strontium palladium oxide SrPdO$_{3}$ [Pm$\bar{3}$m, no. 221] by hybrid DFT (HSE06) => calculated band gap 0.00 eV
Rb$_{3}$Nb$_{2}$AsSe$_{11}$ [Cc, no. 9] by hybrid DFT (HSE06) => calculated band gap 1.95 eV
SrBiO$_{2}$Br [Cmcm, no. 63] by G0W0 with spin-orbit coupling => calculated band gap 4.73 eV
Cs$_{2}$AgAsBr$_{6}$ [Fm$\bar{3}$m, no. 225] by hybrid DFT (HSE06) => calculated band gap 1.47 eV
Rb2AgFeCl6 [Fm-3m] by PBE0 => calculated band gap 3.00 eV
triclinic Li₃CuSbO₅ [#2] by DFT (PBEsol) => calculated band gap 0.63 eV
POF3 [P-3m1] by hybrid DFT (HSE06) => calculated band gap 8.01 eV
K$_{2}$InBrF$_{4}$ [P4/mmm, no. 123] by hybrid DFT (HSE06) => calculated band gap 2.86 eV